DFT results

formula	theory	result
Te(10-10)/cubic ZnS(110) heterojunction	r2SCAN+rVV10 with HSE06 band edges	VBM of Te relative to ZnS 1.74 eV; CBM of Te relative to ZnS -1.25 eV
CaIn$_{2}$P$_{2}$(10-12)/Sr$_{2}$TiO$_{4}$(001) interface	r2SCAN+rVV10	interface separation energy 1.09 J m⁻²; shortest interfacial contact distance 1.69 angstrom; interface dipole 3.36 eV